DFT results

Task: estimate the r2SCAN with HSE06 band edges result for interstitial H in B6O in R-3m.
Answer: (1+/0) donor level above the valence band 2.70 eV and (1+/0) donor level below the conduction band 0.11 eV

Q: What does HSE06 on a learned potential's paths give for Sr migration by the interstitial mechanism in Sr3Sn2O7 in Cmcm (charge: 2, path: the easiest)?
A: The barrier height for migration is 1.10 eV.

Task: estimate the hybrid DFT (HSE06) result for Cu on the Mg site in Li2MgBr4 in Cmmm, orthorhombic.
Answer: (1+/0) donor level above the valence band 0.57 eV, (1+/0) donor level below the conduction band 5.23 eV, (0/1-) acceptor level above the valence band 2.35 eV, (0/1-) acceptor level below the conduction band 3.45 eV, (1-/3-) transition level above the valence band 5.60 eV and (1-/3-) transition level below the conduction band 0.21 eV

Q: What does r2SCAN with HSE06 band edges give for O vacancy in Y3ScO6 in Ia-3?
A: The (2+/1+) double donor level above the valence band is 3.05 eV, the (2+/1+) double donor level below the conduction band is 2.31 eV, the (1+/0) donor level above the valence band is 4.16 eV, the (1+/0) donor level below the conduction band is 1.21 eV, the (0/1-) acceptor level above the valence band is 4.98 eV and the (0/1-) acceptor level below the conduction band is 0.39 eV.

Q: What does DFT (r2SCAN) give for S on the O site in monoclinic hafnium oxide?
A: The (4+/2+) transition level above the valence band is 0.67 eV, the (2+/0) transition level above the valence band is 1.23 eV and the (0/1-) acceptor level above the valence band is 4.71 eV.

Task: estimate the hybrid DFT (HSE06) result for the (010) surface of TlSnPS4 in Pna21 (ending in Tl (out of TlPS) over S, S, PS (out of TlPS), Sn, S, S, Sn, TlPS, S, S, S, S, TlPS and Sn, from the bulk band edges).
Answer: VBM depth below vacuum 5.16 eV

Q: What does DFT (r2SCAN) give for Mg3TaRh4(0 1 1) in Pmmm, orthorhombic (top layer a half layer of MgRh, then MgRh and TaRh)?
A: The γ_surf is 1.97 J m-2.

Q: What does hybrid DFT (HSE06) give for P on Si's site next to a vacancy of Si in diamond cubic Si in Fd-3m?
A: The complex binding energy for Fermi energy at the valence band edge (positive = bound) is 0.49 eV, the complex binding energy for Fermi energy at mid-gap (positive = bound) is 1.13 eV and the complex binding energy for neutral pair from neutral constituents (positive = bound) is 1.70 eV.

Task: estimate the r2SCAN with HSE06 band edges result for Al on the Mg site in niningerite (magnesium sulfide) (remark: further charges may be stable).
Answer: unpaired electron count at charge +1 0.00 and unpaired electron count at charge 0 1

Q: What does r2SCAN with HSE06 band edges give for an interstitial H atom in Nd10S19 in P4_2/n, tetragonal (in the growth that favours it most) (remark: further charges may be stable)?
A: The formation energy at the VBM for charge state +1 is 0.53 eV and the formation energy at the VBM for charge state -1 is 2.79 eV.

Task: estimate the r2SCAN with HSE06 band edges result for a Ca vacancy defect in aragonite calcium carbonate (in the growth that favours it most) (remark: further charges may be stable).
Answer: formation energy at the VBM for charge state -1 4.28 eV and formation energy at the VBM for charge state -2 6.49 eV

Task: estimate the DFT (r2SCAN) result for a random alloy of In0.938Mo0.062N in P63mc.
Answer: average In–N bond length 2.17 Å and average Mo–N bond length 2.01 Å

Q: What does hybrid DFT (HSE06) give for silver tetrafluoroborate(2 1 0) in Pnma, orthorhombic (top layer F, then F, F and AgBF, from the bulk band edges)?
A: The VBM depth below vacuum is 9.11 eV.

Task: estimate the hybrid DFT (HSE06) result for BaLaBS4(1 0 -1) in P2_1/m, monoclinic (top layer B, then S, from the bulk band edges).
Answer: electron affinity χ 2.38 eV

Q: What does hybrid DFT (HSE06) give for Ar_i migration in anatase titanium dioxide (neutral) (remark: this method missed its lab check)?
A: The migration barrier in all three dimensions is 0.52 eV.

Task: estimate the DFT (r2SCAN) result for a pair made of Mg on the Al site and Si on the Al site in wurtzite aluminum nitride in P6_3mc, hexagonal.
Answer: (1+/0) donor level above the valence band -0.14 eV